Calculated properties

| Crystal | Space group | Case | Method | Remark | Result |
|---|---|---|---|---|---|
| an antiparallel bilayer of PtS2 midway between AbC AcB and AbC BaC stacking | - | under a vertical pressure of 8 GPa, sites lettered from the bottom, anions in capitals | DFT (LDA) | not checked against measurements | energy (enthalpy) change on going from AbC AcB to this stacking 84.86 meV per unit cell; spacing of the atomic planes bounding the van der Waals gap 2.282 angstrom |
| vacancy of Se in free-standing monolayer WSSe (Janus 2H) | - | - | dielectric-dependent range-separated hybrid r2SCAN | - | q at EF = E_VBM + Eg/2 0.00 e; maximum stable defect charge q_max 0.00 e; lowest accessible stable charge state q -1 e |
| 4H-SiC | P63mc | Al on Si's site next to interstitial O, 4H polytype, charge -1, Cs symmetry, local vibrational mode: the only one, an asymmetric C-O-Si stretch | PBEsol at r2SCAN's lattice | - | harmonic frequency 1228 cm^-1 |
| N in place of one Ir atom 3.5 Å below the Si-terminated IrSi(011) surface | - | axes b < a < c, N relaxes off the site | BEEF-vdW on rescaled rev-vdW-DF2 geometries | the same calculation in rev-vdW-DF2 missed its lab check on pure metals; a whole plane shifted sideways, so it may depend on the slab's size | substitution energy of N for Ir (N referenced to gas-phase NH3 minus 3/2 H2, Ir to solid Ir) 2.81 eV |